Formula; Symmetry; Case; Method; Remark; Result
diamond cubic Si; Fd-3m; B–Pt defect pair (B_Si–Pt_Si), in its lowest form at each charge; DD-r2SCAN; -; "transition level ε(+1/0) measured from the VBM 0.28 eV; pressure derivative of the (+1/0) level position above the valence-band maximum -8 meV/GPa; pressure coefficient of the energy separation from the (+1/0) level up to the CBM -9 meV/GPa"
CeO2; Fm-3m; fluorite-type structure, in shear on (001) along [100], other stresses relaxed; RPBE; -; "shear stress based on instantaneous area at a shear strain γ of 1.4% 0.56 GPa; shear stress based on instantaneous area at a shear strain γ of 3.5% 1.41 GPa; shear stress based on instantaneous area at a shear strain γ of 7% 2.80 GPa; shear stress based on instantaneous area at a shear strain γ of 10.5% 4.18 GPa; shear stress based on instantaneous area at a shear strain γ of 14% 5.51 GPa; shear stress based on instantaneous area at a shear strain γ of 17.5% 6.77 GPa"
the reaction CH4* → CH3* + H* on Si-terminated NbSi2(10-12) precovered with 7.8 CH3 per nm²; -; 1.53 nm² cell; rev-vdW-DF2; "this method missed its lab check on clean surfaces' barriers; the surface itself rearranges; the layer rearranges into a higher form than its reference, and a lower one may exist; may include a further rebuilding of the surface"; reverse Ea relative to isolated adsorbed products 0.79 eV
ferroelectric orthorhombic HfO2; -; Mg-for-Hf substitution (Mg_Hf), charge -1, spin 1/2, about C1 symmetry, nucleus: O with 2 Hf at 1.99 to 2.07 Å and 1 Mg at 2.15 Å, 2.67 Å from the atom with the most spin; DD-PBE0 on HSE06 geometries; "this charge is never the stable one; the electron may be partly the host's own"; "a_iso(¹⁷O) -5.99 MHz; A_dip(¹⁷O) (A∥ = A_iso + 2A_dip) -7.16 MHz; ¹⁷O NQCC -0.99 MHz; local spin population from Voronoi analysis 0.040 electrons"
ferroelectric o-phase (Pca21) Hf0.5Zr0.5O2 (001) layer between two grounded Ti-terminated TiN (111) contacts; -; 8 cation planes thick, ordered alloy, rock-salt TiN strained to fit the film, abrupt single-domain model, polarization counted from cubic fluorite, with La in place of all the outermost cations and 1/2 O removed for each outermost cation at its top interface, polarized away from the top interface, at the interface that the polarization points toward; r2SCAN+rVV10; "not checked against measurements; the film became distorted at an interface; the film reconstructed here"; "interplanar distance from the film's interfacial cation layer to the nearest electrode plane 2.65 Å; Δz_buckling (first electrode layer) 0.17 Å; areal charge density σ of the nearer electrode half from Bader analysis 5.89 e/nm²; average atoms-in-molecules (AIM) charge q(O) of the film's outermost oxygen -1.41 e; maximum height of the film's O atoms above its outermost cation plane 1.55 Å"
rutile SnO2; P42/mnm; Cd on Sn's site, charge +1, spin 3/2, about C1 symmetry, nucleus: O with 2 Sn at 2.02 to 2.06 Å and 1 Cd at 2.14 Å, 2.76 Å from the atom with the most spin; PBEsol on HSE06 geometries; another electronic state than HSE06's; "a_iso(¹⁷O) -9.29 MHz; A_dip(¹⁷O) (A∥ = A_iso + 2A_dip) -10.4 MHz; ¹⁷O NQCC 7.67 MHz; local spin population from Voronoi analysis 0.225 electrons"
reaction 2 CoCp(CO)2(g) + 1/2 Si2Cl6(g) + 5/2 H2(g) → Co2Si(s) + 2 CpH(g) + 4 CO(g) + 3 HCl(g); -; -; rev-vdW-DF2; this method missed its lab check, putting depositions too far uphill; "ZPE-uncorrected reaction energy (electronic energies only) 4.34 eV; reaction Gibbs energy at 200 °C with all gaseous species at partial pressures of 1 bar 1.32 eV; reaction Gibbs energy at 300 °C with all gaseous species at partial pressures of 1 bar 0.72 eV; reaction Gibbs energy at 400 °C with all gaseous species at partial pressures of 1 bar 0.13 eV"
amorphous 4:1:1 indium-gallium-zinc oxide; -; "In atom (bonded to 6 O; 2.95 Å from the defect) at an O vacancy holding one H (charge -1; as H on metal; the missing O was bonded to 4 In; nearest metals In at 1.6 Å, In at 2.0 Å, In at 2.3 Å, In at 2.7 Å and In at 3.8 Å)"; HSE06 on r2SCAN geometries; "such values missed their lab check, which had only other elements; a learned potential made the glass; it may ionize in a larger cell; metals trap two of the electrons, and in HSE06 such forms are almost never as stable as charge +1"; C_Q(¹¹⁵In) -161 MHz
pre-reactive complex in the gas-phase insertion reaction of WBr5 with SiCl2 to give W(SiBrCl2)Br4; -; doublet; PW6B95-D3(BJ)//ωB97X-D3(BJ); "not checked against measurements; strong spin-orbit coupling is left out"; enthalpy at 298 K with respect to the infinitely separated reactants -63.3 kJ/mol
amorphous 2:3:1 indium-gallium-zinc oxide; -; "O atom (of a hydroxyl; neighbours Ga at 1.97 Å (which has 5 O), Ga at 1.97 Å (5 O); H at 0.974 Å; 0.97 Å from the defect) at interstitial H (charge +1; as a hydroxyl; nearest metals Ga at 2.4 Å, Ga at 2.5 Å, Ga at 2.9 Å, Ga at 2.9 Å and In at 3.4 Å)"; r2SCAN ΔSCF; "a learned potential made the glass; without the cell's charged background, about 0.2 eV higher per unit of positive charge"; O 1s binding energy relative to the average for oxygen in the defect-free film 1.48 eV
α-Al2O3; R-3c; La–Cu defect pair (La_Al–Cu_i), charge +1, atom: O with 3 Al at 1.81 to 1.86 Å and 1 La at 2.54 Å, 2.5 Å from the defect; r2SCAN meta-GGA; -; "net Bader charge on O in the ground state -1.64 e; O Bader charge variation ΔQ with respect to the perfect lattice 0.04 e"
a-In-Zn-O (cation ratio In:Zn = 1:2); -; O atom (neighbours Zn at 1.96 Å (which has 4 O), Zn at 2.01 Å (4 O), Zn at 2.02 Å (4 O), In at 2.13 Å (5 O)), defect-free, quenched sample 6, 1 eV broadening, energy scale calibrated to ZnO's measured peak; LAK with a full core hole on r2SCAN geometries; "not checked against measurements; a learned potential made the glass"; "cross section at the 1st of 2 maxima in the O K-edge NEXAFS spectrum 1.10 Mb; cross section at the 2nd of 2 maxima in the O K-edge NEXAFS 0.68 Mb"
[Ge(C2H2O3)(OH)3]⁻ in aqueous solution; -; "trigonal bipyramidal, singlet, ligand bound by 1 alcohol O and 1 carboxyl O; ligand, in any protonation state: glycolate"; B3LYP-D4/C-PCM with no outer waters; -; "Ge–O bond length to the ligand's alcohol group 1.825 Å; r(Ge–O_carboxyl) 2.031 Å; shortest Ge–O(hydroxide) distance 1.803 Å; longest Ge–OH bond 1.838 Å"
α-MoO3(010) (initially bare) at a coverage of 10.8 HBr/nm²; -; reaction HBr(g) → HBr(surface, split or whole), 1.29 nm² cell; r2SCAN+rVV10; "not checked against measurements; a rebuilt layer, which a real surface needn't reach; the slab may be too thin"; "ΔEr averaged over coverage from 0 to this value -0.47 eV; mean ΔE_rxn from 7.0 nm⁻² up to this coverage -0.36 eV"
a-In-Zn-O (cation ratio In:Zn = 2:1); -; "O atom (bonded to 2 In and 2 Zn; 3.57 Å from the defect) at interstitial H (charge -1; as H on metal; nearest metals Zn at 1.6 Å, Zn at 2.4 Å, In at 2.7 Å, In at 3.3 Å and In at 3.4 Å)"; HSE06 on r2SCAN geometries; "such values missed their lab check; a learned potential made the glass; usually not the lowest form at this charge"; ¹⁷O QCC (C_Q) -1.64 MHz
amorphous 3:1:2 indium-gallium-zinc oxide; -; "O atom (bonded to 4 In; 2.69 Å from the defect) at interstitial H (charge -1; as H on metal; nearest metals Zn at 1.7 Å, In at 1.9 Å, In at 2.2 Å, In at 2.8 Å and In at 3.2 Å)"; r2SCAN meta-GGA; "such values missed their lab check; a learned potential made the glass; usually not the lowest form at this charge"; "¹⁷O QCC (C_Q) 3.68 MHz; ηQ 0.27"